cubic ZnTe / HSE06+D3 / calculated bandgap energy 2.43 eV; vs expt.: band gap = 2.3 eV (zincblende)
TiSrF6 in #148 / HSE06 / calculated bandgap energy 7.24 eV
LaMn3AlN4 in P42/m / HSE06 / calculated bandgap energy 0.89 eV
MoBa2N2 in #148 / r2SCAN / calculated bandgap energy 0.00 eV
PdZr3Hf in #107 / r2SCAN / calculated bandgap energy 0.00 eV
AuGeP in Cc / HSE06 / calculated bandgap energy 0.85 eV
TiGeF6 in #198, start: r²SCAN / GW (G0W0@r2SCAN) / calculated bandgap energy 7.39 eV
CuPCl in #63 / r2SCAN+rVV10 / calculated bandgap energy 0.00 eV
BiAl2Sb in #3 / r2SCAN+rVV10 / calculated bandgap energy 0.00 eV
Sc3VFe5 in C2/c / r2SCAN / calculated bandgap energy 0.00 eV
ScAuSn4 in R3m / PBEsol / calculated bandgap energy 0.00 eV
CsAl(PO4)F in P3 / HSEsol / calculated bandgap energy 6.68 eV
Ga7B3 in #11 / r2SCAN / calculated bandgap energy 0.00 eV
pyrochlore Ru2Cd2O7 / HSE06 / calculated bandgap energy 1.49 eV
WIn2N2 in #194 / r2SCAN / calculated bandgap energy 0.00 eV
CsLiMg3Co8Si16O40F8 in C2 / r2SCAN+U+rVV10 / calculated bandgap energy 3.54 eV